{"compound": "H in an interstitial site of the Σ3 (111)[11̄0] symmetrical tilt boundary in CsCl-structured RuAl", "system": "solute coverage of one atom per 0.62 nm²", "method": "RPBE", "remark": "not checked against measurements", "segregation energy from an interstitial site in bulk RuAl (negative if bound) (most stable site) [eV]": -0.05}